Simulation summary

| Formula | Space group | System | Functional | Result | experimental value |
|---|---|---|---|---|---|
| Cu | Fm-3m | (331) surface | r2SCAN | work function φ 4.45 eV | Cu (fcc, Fm-3m): work function = 4.65 eV (polycrystal, photoelectric) |
| YUTe6 | Amm2 | - | r2SCAN+rVV10 | volume per atom 30.4 Å3/atom | - |
| Cu23MgO24 | P-1 | - | r2SCAN+U | bulk elastic modulus 107 GPa | - |
| LiGaSe2 | Pna21 | neutral Ga vacancy | r2SCAN | M_tot(with vacancy) − M_tot(pristine) 1 μB | - |
| Na6ZnO4 | P63mc | - | r2SCAN | mass per unit volume 3.11 g/cm³; decomposition energy ΔEd (compound minus competing phases) -7 meV per atom; cohesive energy (E_coh) 3.22 eV per atom | - |
| Ni₂TiGe | Fm3̄m | - | r2SCAN | net spin moment 0.00 Bohr magnetons per atom | - |
| AgSbTeO₆ (0001) surface | P3̄1c | - | r2SCAN | adsorption energy of atomic hydrogen on a surface anion 0.13 eV | - |
| Zn2Ta2O7 | C2/m | - | HSE06 | net spin moment 0.00 Bohr magnetons per atom | - |
| ordered Mg₀.₂Zn₀.₈Te (312) surface | I4̄ | - | DD-RSH-CAM, as a correction to r2SCAN | IP (DD-RSH-CAM, most stable surface) 6.06 eV; E_vac − E_CBM (DD-RSH-CAM) 3.18 eV | - |
| Mg₂Rh₃Si (011̄2) surface | R3̄m | sites: 2 | RPA, on RPBE's structures | CO adsorption energy (RPA) -1.71 eV | - |
| BaCdAsH | P4/nmm | - | HSE06+D3 | calculated bandgap 1.31 eV | - |
| Rb4BiAl(IO3)10 | C2 | - | r2SCANh | formation enthalpy -0.77 eV per atom | - |
| Co₂Ni₆Cu₃ | R3̄m | - | r2SCAN | volume per atom 10.8 Å3/atom | - |
| SrSc₄Si₅O₁₇ | P2₁/m | - | r2SCAN | formation enthalpy -3.41 eV per atom | - |
| SnP4O12 | Pbcn | - | r2SCAN | shear elastic modulus 20 GPa; Young's modulus (Y) 46 GPa | - |
| Sc₂SeS₂ | Fddd | - | G0W0 from r2SCAN | calculated smallest vertical QP gap minus fundamental QP gap (G₀W₀ without e–h interaction) 0.00 eV | - |